First-principles data

a (100)-oriented tetragonal Zr4RhGe surface in I422 (t_film = 6.5 Å) was studied in HISS+SOC, where its D(E) averaged from about 0.2 eV below to about 0.2 eV above E_F equals 0.845 states/eV per atom.
a (110)-oriented tetragonal Nb2IrPd surface in P4/mmm (t_film = 6.0 Å) was studied in DFT-PBEsol, where its D(E) averaged from about 0.2 eV below to about 0.2 eV above E_F equals 0.886 states/eV per atom.
a (100)-oriented tetragonal HfTi3P2 surface in I4mm (t_film = 5.4 Å) was studied in DFT (r2SCAN), where its D(E) averaged from about 0.2 eV below to about 0.2 eV above E_F equals 1.296 states/eV per atom.
Within DFT (r2SCAN), a (10-10)-oriented D019 WIr3 surface (t_film = 4.8 Å) (remark: doubtful) is found to have a D(E) averaged from about 0.2 eV below to about 0.2 eV above E_F of 1.002 states/eV per atom.
MgAuZn2 in I-4m2 was studied in hybrid DFT (HSE06), where its D(E) averaged from about 0.2 eV below to about 0.2 eV above E_F equals 0.207 states/eV per atom and its average electron speed at the Fermi level equals 12.39 10⁵ m/s.
Within DFT (LDA), a (100)-oriented tetragonal LaSnSe surface in I4/mmm (t_film = 8.4 Å) is found to have a D(E) averaged from about 0.2 eV below to about 0.2 eV above E_F of 0.604 states/eV per atom.
Within hybrid DFT (HSE06), a (110)-oriented tetragonal CoPd4Al5 surface in P4/mmm (t_film = 8.5 Å) is found to have a D(E) averaged from about 0.2 eV below to about 0.2 eV above E_F of 0.269 states/eV per atom, a spin polarization near the Fermi level of -2.26 % and a maximum atom-resolved spin moment of 1.660 μ_B.
Within DFT-PBEsol, monoclinic FrCuAs in C2/m is found to have a D(E) averaged from about 0.2 eV below to about 0.2 eV above E_F of 0.691 states/eV per atom, a G_VRH of 11.02 GPa, an aggregate Young's modulus Y (VRH) of 28.55 GPa, a Hill-averaged Poisson ratio of 0.296, an isotropic aggregate V_P of 2.424 km/s and a shear sound speed (polycrystalline) of 1.305 km/s.
The (100) surface of Fe3N2 in Pnma (11.4 Å film) was studied in HISS, where its D(E) averaged from about 0.2 eV below to about 0.2 eV above E_F equals 0.066 states/eV per atom, its spin polarization near the Fermi level equals -44.84 % and its maximum atom-resolved spin moment equals 3.221 μ_B.
tetragonal Au5Cu4 in I4/mmm was studied in DFT-PBEsol, where its D(E) averaged from about 0.2 eV below to about 0.2 eV above E_F equals 0.276 states/eV per atom.
A (100) film of ScRhPtIn (about 11 Å thick, with Cd for the outermost In) was studied in DFT-PBEsol, where its D(E) averaged from about 0.2 eV below to about 0.2 eV above E_F equals 0.531 states/eV per atom.
Within hybrid DFT (HSE06), the (101) surface of WMo4Si3 in I4/mcm (6.6 Å film) is found to have a D(E) averaged from about 0.2 eV below to about 0.2 eV above E_F of 0.543 states/eV per atom.
Within DFT (LDA), monoclinic VMoAs4 in Cm is found to have a D(E) averaged from about 0.2 eV below to about 0.2 eV above E_F of 0.545 states/eV per atom.
a (10-10)-oriented trigonal PdPtSb2 surface in P-3m1 (t_film = 3.6 Å) was studied in hybrid DFT (HSE06), where its D(E) averaged from about 0.2 eV below to about 0.2 eV above E_F equals 0.624 states/eV per atom.
a (110)-oriented monoclinic TiTa2Te4 surface in C2/m (t_film = 6.9 Å) was studied in DFT (r2SCAN), where its D(E) averaged from about 0.2 eV below to about 0.2 eV above E_F equals 0.401 states/eV per atom, its spin polarization near the Fermi level equals 58.79 % and its maximum atom-resolved spin moment equals 1.239 μ_B.
Within hybrid DFT (HSE06), a (10-10)-oriented hexagonal HfZrSn surface in P-62m (t_film = 6.7 Å) is found to have a D(E) averaged from about 0.2 eV below to about 0.2 eV above E_F of 0.849 states/eV per atom.